DFT results

| Compound | Case | Functional | Remark | Result |
|---|---|---|---|---|
| first intermediate in the aqueous cleavage of the Si-O bond of Si(OH)3-OH by water (helped by H3PO4) | 3 further explicit waters, etchant at 1 mol/L, associative path; at this point: adduct | B3LYP-D4/C-PCM | - | distance between the central Si and the leaving O 1.857 angstrom |
| GB diffusion of Co in bcc Nb (along the Σ5(210)[001] STGB) | - | r2SCAN meta-GGA | this method missed its lab check | migration energy of the substitutional cobalt–niobium vacancy complex along [001] 1.68 eV; migration energy of the substitutional cobalt–niobium vacancy complex along [1-20] 2.09 eV; E_m of the Co interstitial/interstitialcy along [001] 1.22 eV |
| isolated Rh adatom on Cl-terminated Si(100)-(2×1) (one Cl per dimer atom) | including any reaction with the surface | GGA-PBEsol | the same calculation in r2SCAN+rVV10 missed its lab check; an atom lies within the surface; it reacts with the surface, and a lower structure may well be missing | −E_ads, relative to the free atom (positive for stable adsorption) 6.11 eV |
| pristine Cu(111) | inhibitor layer of imidazole (bound by imidazole → C3H3N2* + ½ H2), 1.48 nm² cell | RPBE//r2SCAN+rVV10 | r2SCAN+rVV10 missed its lab check on layers' densities and losses | reaction energy per added molecule from 0 to 0.7 per nm² 0.42 eV; reaction energy per added molecule from 0.7 to 1.3 per nm² 0.58 eV; reaction energy per added molecule from 1.3 to 2 per nm² 0.71 eV; reaction energy per added molecule from 2 to 2.7 per nm² 0.81 eV; reaction energy per added molecule from 2.7 to 3.4 per nm² 0.50 eV; reaction energy per added molecule from 3.4 to 4 per nm² 0.97 eV |
| hydroxylated m-ZrO2(-111) at a bridging OH coverage of 4.5 nm⁻² | surface Zr atom (bonded to 6 O, and to F of the adsorbate; 1.6 Å below the adsorbate-free surface's top heavy atom) beside reacted CF3COOH (split into C2F3O2 (on Zr) and H (on O)), coverage 0.75 per nm² | r2SCAN+rVV10 | other products may be lower | length of the shortest zirconium–oxygen bond 1.99 angstrom; d_max(Zr–O) 2.30 angstrom; substrate–adsorbate bond distance d(Zr–F) 2.59 angstrom |
| polar dissociation of an isolated MoCl2Br3 molecule to MoCl2Br2⁺ and Br⁻ by electron impact | - | CCSD(T)//ωB97X-D3(BJ) | not checked against measurements; some of this molecule's thresholds have a large triples correction | minimum energy thermochemically required for the reaction at 0 K 6.56 eV |
| the first transition state in the aqueous cleavage of the Si-C bond of Si(OH)F2-CH2SiH3 (a cluster model of SiC or SiCO) by F⁻ | 3 further explicit waters, etchant at 1 mol/L, associative path; at this point: Si-F forms | B3LYP-D4/C-PCM | - | distance between the central Si and the leaving C 1.844 angstrom; imaginary frequency (absolute value) 151 cm^-1; silicon–fluorine separation along the forming bond 2.342 angstrom; entering group–reaction centre–leaving group angle 82 ° |
| a free-standing (101) film of 8 cation layers cut from non-polar orthorhombic (Pbcn) Hf0.5Zr0.5O2 | indexed on a 4.9 × 5.7 × 5.2 Å cell, Hf and Zr in alternate planes, bare | r2SCAN+rVV10 | not checked against measurements; it may have no barrier to the lower form; only metastable | ECN of cation layer 1 from the higher-vacuum-level face 5.1; ECN of cation layer 2 from the higher-vacuum-level face 5.5; ECN of cation layer 3 from the higher-vacuum-level face 5.7; ECN of cation layer 4 from the higher-vacuum-level face 5.8; ECN of cation layer 5 from the higher-vacuum-level face 5.7; ECN of cation layer 6 from the higher-vacuum-level face 5.6 |